First-principles data

We ran HSE06-D3(BJ) on r2SCAN+rVV10 geometries on a bilayer of GaSe-type GaInS2 (S-In-Ga-S from the bottom) on SnS2 midway between AbC AbbA and AbC BccB stacking (bottom-up stacking notation, uppercase anions, strained into a commensurate 1×1 cell) (remark: not checked against measurements; sensitive to the layer spacing, which this method didn't relax) and found that its energy relative to AbC AbbA stacking is 21.92 meV per unit cell.
When a parallel bilayer of GaSe-type AlS on HfS2 with its upper layer shifted 1/6 of the cell's long diagonal from AbC CaaC stacking (sites lettered from the bottom, anions in capitals, strained to a common lattice, AbC AbbA is at 1/3) is calculated with r2SCAN+rVV10 (remark: not checked against measurements), the energy relative to AbC AbbA stacking is 40.52 meV per unit cell, the vertical separation between the closest atomic planes of neighboring layers is 3.468 Å and the out-of-plane potential difference (top minus bottom, in vacuum) is 97.9 mV.